Calculated properties

We ran r2SCAN+rVV10 on 121Sb Mössbauer spectroscopy of Sc4SbTe3 (No. 65) and found that its δ(Sb) relative to InSb is 1.68 mm/s, its antimony nuclear quadrupole coupling e²Qq is -0.21 mm/s, its EFG tensor eigenvalue Vzz for Sb is 0.47 ×10²¹ V/m² and its EFG asymmetry parameter η at the Sb site is 0.12.

We ran DFT (r2SCAN) on Y2AgZn7 (No. 115) and found that its nearest-neighbour spacing d(Zn–Zn) is 2.40 Å, its Ag–Zn nearest-neighbor distance is 2.57 Å and its Y–Zn nearest-neighbor distance is 3.14 Å.

We ran r2SCAN+rVV10 on C24H16CoN10Se2 (No. 2) and found that its magnetization is 0.060 T.

We ran r2SCAN+rVV10 on C8H9CoNO6 (No. 2) and found that its Pugh's ratio B/G is 2.36, its longitudinal elastic wave velocity (vl) is 4.78 km s⁻¹, its speed of sound (transverse waves) is 2.49 km s⁻¹, its vm is 2.78 km s⁻¹, its Debye characteristic temperature is 397 K and its κ_min is 1.2 W m⁻¹ K⁻¹.